Calculated properties

* C$_{8}$H$_{15}$B$_{9}$O$_{2}$Ru [No. 4]: r²SCAN+rVV10 2p orbital population per C atom (occupied states) 2.7, mean energy of the filled carbon 2p states measured from the valence band edge -5.09 eV, 2p orbital population per O atom (occupied states) 4.4, mean energy of the filled oxygen 2p states measured from the valence band edge -5.76 eV